Calculated properties

r2SCAN+U run on BaCrF6 in C2/m finished: calculated smallest direct band-gap energy E_g,dir = 1.07 eV
r2SCAN+U run on MnCdO₂ in I4̄2d, no. 122 finished: net magnetization = 0.0 Bohr magnetons per atom
r²SCAN run on CdCu₂Mg₄Gd in Immm, no. 71 finished: enthalpy of formation = -0.1 eV per atom
r2SCAN+rVV10 run on SnPbTe₂ in R3̄m, no. 166 finished: modulus of rigidity (G) = 30 GPa, modulus of elasticity = 73 GPa
r2SCAN+U+rVV10 run on MoMnMg₂O₆ in R3, no. 146 finished: lower of the donor d fraction at the top of the valence band and the acceptor d fraction at the bottom of the conduction band = 45 %
r²SCAN run on AgCs in Fm3̄m, no. 225 finished: atomic volume = 55 Å³ per atom
r²SCAN run on ZrSiO4 in I41/amd finished: D_calc = 4.63 g cm⁻³, formation energy ΔE_cp relative to the most competing phases = -40 meV atom⁻¹, cohesive energy = 7.04 eV per atom [observed: density = 4.7 g/cm³ (α)]
r2SCAN+U run on FeRbF₅ in Immm, no. 71 finished: calculated E_g = 1.9 eV